| compound | space group | system | functional | result | lab value |
|---|---|---|---|---|---|
| Co₂Al | P6₃/mmc | lattice fixed to that of Pd₂Al | SCAN | net magnetic moment μ 1.16 Bohr magnetons per atom | - |
| indium(III) oxide | Cmc2₁ | (001) in-plane biaxial strain of +3% | LDA | conduction-band effective mass 0.25 m_0 | unstrained In2O3 (Ia-3): electron mass 0.3 m_e (density-of-states) |